Calculated properties

Formula; Symmetry; Theory; Net magnetic moment [μB/atom]
Bi2 Fe1 O6 Ti1; Amm2; LAK; 0.4